DFT results

Ti5O (C2/c); MACE-MPA-0 (machine-learned potential); formation enthalpy -0.97 eV per atom
B5P2AsBiSb (P1); PET-MAD-S 1.6 (machine-learned potential); formation enthalpy 0.09 eV per atom